According to r2SCAN+U+rVV10, monoclinic cobalt iron bromide (CoFeBr6) [C2/m] has a net magnetic moment μ of 0.00 μB/atom.
According to r2SCAN+rVV10, monoclinic MnCl6F2 [C2/m] has a net magnetic moment μ of 0.43 μB/atom.